Crystal; System; Theory; Remark; Result
N-for-O substitution in the Mo(110)/a-SiO2/Mo(110) stack (excess O: 1.8 nm⁻²); 1.5 Å from the electrode's outer plane at interface 1, at a site bonded to 2 Mo + 1 Si, 8.9×10¹³ per cm²; hybrid DFT (HSE06); "one site in one model; includes a wider rearrangement of the stack; not checked against measurements"; defect formation energy, EF set by the metal electrode, μ from the total energies of the N2 and O2 molecules 1.79 eV
interstitial O in a metal/insulator/metal stack of amorphous HfO2 between W(110) electrodes, with 6.2 more O per nm²; 8.5 Å from the electrode's outer plane at interface 1, in the amorphous HfO2, 8.8×10¹³ per cm²; DFT (r2SCAN); "one site in one model; includes a wider rearrangement of the stack; a lone defect's would differ; only one void was searched; not checked against measurements"; formation energy with the electron reservoir at the electrode Fermi level and O2 molecules as the atomic reservoir -3.76 eV
interstitial H in a heterostructure of amorphous HfO2 between TaN(001) electrodes; 2.1 Å from the electrode's outer plane at interface 1, 8.0×10¹³ per cm²; DFT-PBEsol; "one site in one model; not checked against measurements"; formation energy with the electron reservoir at the electrode Fermi level and H2 molecules as the atomic reservoir -0.41 eV
O vacancy in an Mo(110)–a-Al2O3–Mo(110) sandwich containing 6.2 surplus O atoms per nm²; 9.6 Å from the electrode's outer plane at interface 2, in the amorphous Al2O3, at a site bonded to 3 Al, 8.9×10¹³ per cm²; LAK; "one site in one model; includes a wider rearrangement of the stack; not checked against measurements"; "formation energy with the electron reservoir at the electrode Fermi level and O2 molecules as the atomic reservoir 6.43 eV; gettering energy of this site's O into interior interstitial sites of the electrode (negative = favorable) 5.41 eV; energy to move O from this site to the nearer interface (negative if favorable) 2.37 eV"